Simulation summary

Calculations on the 119Sn Mössbauer effect in B2 Rh5 Sn1 Zn2 (P4/mbm) with DFT-r2SCAN yield an isomer shift against CaSnO3 or SnO2 (Sn) of 1.41 mm/s, a quadrupole splitting (Sn) of -0.93 mm/s, a field gradient Vzz (Sn) of 11.2 ×10²¹ V/m² and a field gradient's asymmetry (Sn) of 0.00.

Calculations on the 119Sn Mössbauer spectrum of In4Ga5Sn2 (P2/m) with DFT-r2SCAN yield an isomer shift against CaSnO3 or SnO2 (Sn) of 2.70 mm/s, a quadrupole splitting (Sn) of 0.66 mm/s, a field gradient Vzz (Sn) of -7.59 ×10²¹ V/m² and a field gradient's asymmetry (Sn) of 0.55.

With DFT-r2SCAN, we obtain for the 119Sn Mössbauer effect in Co2 Ni1 Sc3 Sn3 (P-62m) an isomer shift against CaSnO3 or SnO2 (Sn) of 1.65 mm/s, a quadrupole splitting (Sn) of -1.21 mm/s, a field gradient Vzz (Sn) of 13.2 ×10²¹ V/m² and a field gradient's asymmetry (Sn) of 0.81.

With DFT-r2SCAN, we obtain for the 119Sn Mössbauer effect in Ca1 Ge1 Sn2 (P4/mmm) an isomer shift against CaSnO3 or SnO2 (Sn) of 2.54 mm/s, a quadrupole splitting (Sn) of -1.08 mm/s, a field gradient Vzz (Sn) of 12.9 ×10²¹ V/m² and a field gradient's asymmetry (Sn) of 0.26.